DFT results

With r2SCAN+rVV10, we obtain for the (310) surface of Ba4LaSbSe4 [I4/m] an ionization potential of 3.49 eV.

Calculations on Ca$_2$Ga$_2$O$_5$ (010) [Ima2, #46] with r2SCAN meta-GGA yield an ionization potential of 6.23 eV.

Calculations on K$_3$BiO (001) [P2$_1$/m, #11] with r2SCAN+rVV10 yield an ionization potential of 2.11 eV.

Calculations on the (0001) surface of HfSn2S6 [P-31m] with r2SCAN meta-GGA yield an ionization potential of 7.18 eV.

With r2SCAN+rVV10, we obtain for Mg$_4$As$_2$O (011) [Pnma, #62] an ionization potential of 4.30 eV.

With r2SCAN meta-GGA, we obtain for the (110) surface of ZnAu2GeO4 [I-42d] an ionization potential of 6.13 eV.

With r2SCAN meta-GGA, we obtain for the (011) surface of Y2Be2FeSi2O10 [P21/c] an ionization potential of 4.17 eV.

Calculations on Ca$_2$VSbO$_6$ (130) [Cmc2$_1$, #36] with r2SCAN meta-GGA yield an ionization potential of 4.96 eV.

Experimentally, ZnO (P63mc) has an ionisation energy of 7.3 eV (n-type, depends on adsorbed gases). With r2SCAN meta-GGA, we obtain for the (100) surface plane of zinc oxide (ZnO) [Cmmm, #65] an ionization potential of 4.88 eV.

Calculations on the (120) surface of MgZnSnIrSbO8 [P212121] with r2SCAN meta-GGA yield an ionization potential of 5.43 eV.

With r2SCAN meta-GGA, we obtain for the (130) surface plane of calcium dialuminate (CaAl$_4$O$_7$) [Cmcm, #63] an ionization potential of 5.42 eV.

Calculations on BaCuScSe$_3$ (130) [Cmcm, #63] with r2SCAN meta-GGA yield an ionization potential of 4.11 eV.

With r2SCAN meta-GGA, we obtain for Sr$_3$Al$_2$N$_4$ (001) [Pnna, #52] an ionization potential of 2.30 eV.

Calculations on the (31-1) surface of LaNb3O9 [C2/m] with r2SCAN meta-GGA yield an ionization potential of 6.40 eV.

Calculations on ZnPdSe$_2$ (001) [P4$_2$/mmc, #131] with r2SCAN meta-GGA yield an ionization potential of 5.38 eV.

Calculations on KBaScMoO$_6$ (001) [P4/nmm, #129] with r2SCAN meta-GGA yield an ionization potential of 4.20 eV.

Calculations on YInS$_3$ (121) [Pnma, #62] with r2SCAN meta-GGA yield an ionization potential of 6.25 eV.

Calculations on Li$_2$CoO$_2$ (0001) [P$\bar{3}$m1, #164] with r2SCAN+U+rVV10 yield an ionization potential of 3.09 eV.

Calculations on the (001) surface of BaAg2GeS4 [I-42m] with r2SCAN meta-GGA yield an ionization potential of 5.27 eV.

Calculations on the (001) surface of CuHg2GaS4 [I-42m] with r2SCAN meta-GGA yield an ionization potential of 5.08 eV.

With r2SCAN meta-GGA, we obtain for 2H-copper indium oxide (10$\bar{1}$0) [P6$_3$/mmc, #194] an ionization potential of 5.09 eV.

With r2SCAN meta-GGA, we obtain for the (130) surface of BaTm2O4 [Cmcm] (remark: 4f levels left out) an ionization potential of 4.14 eV.

Calculations on the (110) surface of Ag3AsO4 [P-43n] with r2SCAN meta-GGA yield an ionization potential of 5.62 eV.

With r2SCAN+rVV10, we obtain for GdSBr (001) [Pmmn, #59] an ionization potential of 7.13 eV.